BEEF-vdW gives WIrRh2 in Cmcm a volume of 14.6 Å3/atom.
r2SCAN+D3(BJ)-ATM gives ruthenium(III) oxide in R-3c a volume of 10.4 Å3/atom.